crystal & case & theory & remark & on-site force constant of Na (softest direction) [eV/Å²] & on-site force constant of Na (intermediate direction) [eV/Å²] & on-site force constant of Na (stiffest direction) [eV/Å²] \\
\hline
zinc-blende GeSi & sodium at the silicon position (Na_Si), ordered model, neutral, 1 unpaired electron & hybrid DFT (HSE06) & rough, as its spin state depends on the k-points; rough, as an atom is too loosely held to be harmonic & 2.1 & 2.6 & 5.1 \\